{"formula": "the reaction PtO(MeCp)* → Pt(MeCp)* + O* on Pt(111)", "xc": "harmonic transition-state theory on rev-vdW-DF2", "remark": "this method missed its lab check on barriers", "base-10 logarithm of the per-site reverse rate constant in s⁻¹ at 300 °C and unit coverages": 7.0}
{"formula": "zinc(II) oxide (ZnO)", "sg": "P6_3mc", "case": "wurtzite, uniaxial tension along [2-1-13], all other stress components relaxed", "xc": "RPBE", "true stress σ at a tensile strain of 15% [GPa]": 15.5, "true stress σ at a tensile strain of 17.5% [GPa]": 17.0, "true stress σ at a tensile strain of 20% [GPa]": 17.8, "true stress σ at a tensile strain of 21.2% [GPa]": 17.6}
{"formula": "a-InGaZnO (In:Ga:Zn = 1:3:2)", "case": "O atom (bonded to 3 Ga; 2.18 Å from the defect) at interstitial H (charge -1; as a hydroxyl; nearest metals Ga at 2.4 Å, Zn at 2.4 Å, In at 2.7 Å, Ga at 3.0 Å and Ga at 3.0 Å)", "xc": "HSE06 on r2SCAN geometries", "remark": "such values missed their lab check; a learned potential made the glass; metals trap two of the electrons, and in HSE06 such forms are almost never as stable as charge +1", "NQCC C_Q for ¹⁷O [MHz]": 5.23}
{"formula": "hcp Ru (20-21)[1-210] symmetrical tilt grain boundary containing B", "case": "interstitial segregant, 4.18 atoms/nm² of boundary", "xc": "PBEsol + Landauer transport", "remark": "the same calculation in r2SCAN missed its lab check on pure metals' clean boundaries; may not be converged", "change in specific resistance relative to the clean grain boundary [fΩ m²]": 0.007, "area-normalized resistance [fΩ m²]": 0.479, "mean electron reflection probability [%]": 41.7, "Landauer conductance per unit area [×10¹⁵ S/m²]": 0.8707}